Simulation summary

Calculations on the (101) Co2Mn2N surface in P4/mmm, No. 123 with DFT-r2SCAN yield a surface energy per unit area of 2.08 J m-2.